[r2SCAN+rVV10] free-standing (101)-oriented anatase TiO2 film (I41/amd, 6 cation layers thick), 2x1 cell, bare film, In-doped at 2 Ti sites with 1 O vacancy, cell area 39 Å², dopants in the 2nd cation layer (remark: not checked against measurements; the k-mesh can miss a band edge): ionization energy of the surface near the dopants = 7.08 eV, ionization potential on the side away from the dopants = 7.58 eV, surface electron affinity on the side of the slab closer to the dopants = 4.49 eV, electron affinity E_ea of the film face away from the dopants = 4.98 eV, calculated band gap E_g (counting any surface states) = 2.60 eV